Calculated properties

formula; symmetry; theory; volume [Å³/atom]
ordered Cd₀.₅Zn₀.₅Te; I4̄2d, No. 122; PBEsol+D3(BJ); 29.8
Ir₂PtNiAl₂; P4mm, No. 99; HSE; 13.2